Computed values

monoclinic ZrO₂, substitutional In impurity at the Zr site, charge +1, spin 1, about C1 symmetry, nucleus: Zr with 7 O at 2.08 to 2.21 Å, 3.75 Å from the atom with the most spin by HSE06 (remark: a lower, rearranged state exists; the isotropic part is numerically unsure by about 3 MHz; the isotropic part lacks core polarization) -> isotropic ⁹¹Zr hyperfine coupling a 6.55 MHz